Calculated properties

* Ba2LiAgP2 (C2/m, No. 12): r²SCAN+rVV10 (remark: doubtful) m_e* 0.40 m₀
* Ba3HgN2O (P4/mmm, No. 123): r²SCAN m_e* 0.42 m₀